amorphous InGaZnO4, O atom (bonded to 2 Ga and 1 Zn; 3.26 Å from the defect) at an O vacancy (charge 0; the missing O was bonded to 1 In and 2 Zn; nearest metals Zn at 1.9 Å, In at 1.9 Å, Zn at 2.3 Å, Ga at 2.8 Å and Ga at 3.0 Å) | HSE06 on r2SCAN geometries (remark: such values missed their lab check; a learned potential made the glass) | quadrupole coupling C_Q of ¹⁷O 6.41 MHz